First-principles data

We ran DFT (r2SCAN) on Ba2Ru2ZnSb4 (I4mm, No. 107) and found that its volume is 27.4 Å³ per atom.
When Hf2TiO5 (Pca2_1, No. 29) is calculated with r2SCAN+U, the volume is 11.7 Å³ per atom.